We ran GGA-PBEsol on ULa$_6$O$_{12}$ (R$\bar{3}$) ((0001) in-plane biaxial strain of +1.5%, no out-of-plane cell relaxation) (remark: doubtful: two programs disagree under PBEsol) and found that its orientationally averaged effective hole mass (harmonic average) is 3.471 m_0.
We ran GGA-PBEsol on VCr$_2$CdO$_6$ (R3) and found that its electronic density of states near the Fermi level (within about 0.2 eV) is 0.498 states/eV per atom, its spin polarization near the Fermi level is 99.99 %, its polycrystalline shear modulus in the Voigt-Reuss-Hill approximation is 74.07 GPa, its VRH Young's modulus is 198.2 GPa, its second-order elastic constant C$_{11}$ is 329.3 GPa and its second-order elastic constant C$_{12}$ is 181.6 GPa.
We ran r²SCAN+rVV10 on C$_{10}$H$_8$I$_2$N$_2$Ni (C2/c) (with the lattice vectors of C$_{10}$H$_8$I$_2$N$_2$Pt) (remark: doubtful) and found that its m$_e$* is 3.25 m_0.
When C$_{30}$H$_{12}$S$_4$ (P$\bar{1}$) is calculated with rVV10, the formation enthalpy is -0.02 eV/atom.